Al4Ni3Pt [No. 139], neutral Al-on-Pt antisite, 32-atom cell by r²SCAN => maximum atomic displacement in the host lattice 0.108 Å
InSc2Mg [No. 47], neutral Mg interstitial, 32-atom cell by r²SCAN => maximum atomic displacement in the host lattice 0.569 Å
InPd2F8 [No. 12], neutral interstitial H, 33-atom cell by r²SCAN => maximum atomic displacement in the host lattice 0.387 Å
Fe6ZnInN2 [Fm-3m], neutral C interstitial, 40-atom cell by PBEsol => maximum atomic displacement in the host lattice 0.308 Å
SnSc8Sb5 [No. 82], neutral interstitial N, 28-atom cell by r²SCAN => maximum atomic displacement in the host lattice 0.381 Å
Zn6CdS7 [No. 160], neutral interstitial H, 42-atom cell by r²SCAN => maximum atomic displacement in the host lattice 0.509 Å
InIrSc2O8 [No. 65], neutral interstitial Li, 24-atom cell by r²SCAN => maximum atomic displacement in the host lattice 0.171 Å
AuLaS2 [No. 7], neutral S interstitial, 32-atom cell by r²SCAN => maximum atomic displacement in the host lattice 0.986 Å
Al2InNiRh2Hf3 [No. 8], neutral Hf-on-Al antisite, 27-atom cell by r²SCAN => maximum atomic displacement in the host lattice 0.195 Å
Mo13Nb3 [No. 38], neutral interstitial C, 32-atom cell by r²SCAN => maximum atomic displacement in the host lattice 0.334 Å
TeO3 [No. 182], neutral interstitial H, 48-atom cell by r²SCAN => maximum atomic displacement in the host lattice 0.118 Å
Al2ZnPtY [No. 107], neutral interstitial H, 25-atom cell by r²SCAN => maximum atomic displacement in the host lattice 0.206 Å